DFT (PBEsol) predicts that PtAl2 in Fm-3m, #225 (C1 fluorite lattice, fully relaxed shear along [1-10] on the (111) plane) (remark: the same calculation in r2SCAN missed its lab check; in r2SCAN an instability sets in before the peak) has a τ_ideal (true shear stress, first peak) of 2.96 GPa. RPBE gives TiAl in P4/mmm, #123 (L1₀, (111)[1-10] shear, other stresses relaxed) (remark: the same calculation in r2SCAN missed its lab check) a τ_ideal (true shear stress, first peak) of 7.10 GPa.